Computed values

A surface Ru atom (bonded to 9 Ru, and to O of the adsorbate; level with the adsorbate-free surface's top heavy atom; one of 2 alike) beside intact adsorbed acetylacetone (enol) on bare Ru(0001) (coverage 0.99 per nm²) was studied in r2SCAN on r2SCAN+rVV10 geometries, where its ground-state Bader charge of Ru equals 0.14 e, its Ru Bader charge (core-hole state, incl. hole charge) equals -0.15 e and its difference between the highest and lowest initial-state Ru 3d5/2 shifts of like atoms equals 0.06 eV. Within DFT-r2SCAN, a Ru interstitial (Ru$_\text{i}$) in WC (P-6m2) is found to have a partial charge on ruthenium from Bader analysis of -0.38 e, a local magnetic moment on Ru of 0.0 Bohr magnetons, a V$_{rel}$ of 22.1 Å3, a nearest Ru–C separation of 1.84 Å and a nearest Ru–W separation of 2.32 Å. A surface Ru atom (bonded to 6 Al and 4 Ru, and to O of the adsorbate; 0.1 Å above the adsorbate-free surface's top heavy atom) beside intact adsorbed SiMe3(OH) on pristine RuAl (110) facet (surface concentration Γ = 1.00 nm⁻²) was studied in r2SCAN on r2SCAN+rVV10 geometries, where its ground-state Bader charge of Ru equals -1.53 e and its Ru Bader charge (core-hole state, incl. hole charge) equals -1.38 e. Ru migration by the vacancy mechanism in Nb (Im-3m) (on Nb's site, paired with a vacancy of Nb) was studied in DFT-r2SCAN, where its Bader charge on Ru at the saddle point equals -1.18 e, its magnetic moment of Ru at the transition state equals 0.0 Bohr magnetons, its relaxation volume ΔV$_{rel}$ at the transition state equals -12.2 Å3 and its d$_{min}$(Ru-Nb) at the TS equals 2.73 Å. a single Ru interstitial in a-C:H with 36% H content (charge q = 0, average of all cells) was studied in DFT-r2SCAN (remark: the glass is a bond-switching model; a saddle is unconfirmed), where its Bader charge on the ruthenium (Ru) atom at the migration transition state equals 0.67 e, its transition-state total magnetic moment for migration equals 0 Bohr magnetons, its nearest-neighbour distance of Ru at the migration saddle point equals 1.60 Å and its E$_{strain}$ of the glass (transition state of migration) equals 6.62 eV. Within r2SCAN on r2SCAN+rVV10 geometries, a Ru atom (in O4Ru; bonded to 4 O) of reacted RuO4 (turned into CH3O4Ru (with CH3 from the slab, on Si)) on trimethylsilylated α-cristobalite SiO$_{2}$(101) (2.4 OSiMe3/nm², 2.4 OH/nm²) (surface concentration Γ = 0.61 nm⁻²) (remark: one of several forms of this termination; other products may be lower; less sure, as electrons probably drifted into a level that the hole pulls down) is found to have a Ru Bader charge (core-hole state, incl. hole charge) of 1.49 e and a change in adsorbate Bader electron population from the ground state to the core-hole state (overestimates electron transfer) of 0.65. an extra Ru atom in amorphous Ta36Si14N50 (relaxed from the largest voids, mean over sites) was studied in DFT-r2SCAN (remark: a learned potential made the glass), where its Bader charge of Ru at rest equals -0.30 e, its Bader volume of Ru at rest equals 17.3 Å3, its magnetic moment of Ru at rest equals 0.0 Bohr magnetons and its nearest-neighbor distance of Ru in the relaxed structure equals 2.06 Å. Within DFT-r2SCAN, interstitial Ru in NbN (P-6m2) is found to have a partial charge on ruthenium from Bader analysis of -0.42 e, a local magnetic moment on Ru of 0.0 Bohr magnetons, a V$_{rel}$ of 22.8 Å3, a nearest Ru–N separation of 1.91 Å and a nearest Ru–Nb separation of 2.29 Å. Within DFT-r2SCAN, an extra Ru atom in amorphous HfO2 (charge 0, mean over cells) (remark: a learned potential made the glass) is found to have a Bader charge on the ruthenium (Ru) atom at the migration transition state of 0.27 e, a transition-state total magnetic moment for migration of 0 Bohr magnetons, a nearest-neighbour distance of Ru at the migration saddle point of 1.97 Å and an E$_{strain}$ of the glass (transition state of migration) of 3.02 eV. Within DFT-r2SCAN, Ru incorporated on the Ti sublattice (Ru$_\text{Ti}$) in Ti$_{3}$SiC$_{2}$ (P6$_{3}$/mmc) (lowest-energy inequivalent site) is found to have a partial charge on ruthenium from Bader analysis of 0.03 e, a local magnetic moment on Ru of 0.0 Bohr magnetons, a V$_{rel}$ of -3.8 Å3, a nearest Ru–C separation of 2.15 Å and a nearest Ru–Si separation of 2.54 Å. Within DFT-r2SCAN, an extra Ru atom in amorphous Si2N2O (charge 0, mean over cells) (remark: a learned potential made the glass) is found to have a Bader charge on the ruthenium (Ru) atom at the migration transition state of 0.07 e, a transition-state total magnetic moment for migration of 1.3 Bohr magnetons, a nearest-neighbour distance of Ru at the migration saddle point of 2.13 Å and an E$_{strain}$ of the glass (transition state of migration) of 2.13 eV. lone ruthenium adatom on suspended monolayer 1H-TaS$_{2}$ with one oxygen dopant replacing an S atom of the upper face (adsorbed from below) was studied in rev-vdW-DF2, where its atoms-in-molecules (AIM) charge on Ru equals 0.00 e, its m$_{Hirshfeld}$(Ru) equals 0.00 Bohr magnetons, its total magnetization equals 0 Bohr magnetons, its closest Ru–S distance equals 2.22 Å and its closest Ru–Ta distance equals 2.61 Å.